Simulation summary

Compound & Symmetry & Method & V/N [Å3/atom] \\
\hline
Ga$_{3}$NbTi$_{4}$ & I4/mmm & MACE-MPA-0 (machine-learned potential) & 16.2 \\